DFT results

* Fe3PO7 [R3m], on the lattice of Ni3PO7: WC net magnetization 1.32 μ_B/atom
* Co7CuNi2 [P3m1]: r²SCAN net magnetization 1.39 μ_B/atom
* MnMoAs2 [Pmn21, #31], ++−− spin pattern: N12 net magnetization 0.00 μ_B/atom
* Ni2Fe2Co2Pd [Pm], Pm order with 42% unlike pairs: HSE net magnetization 1.75 μ_B/atom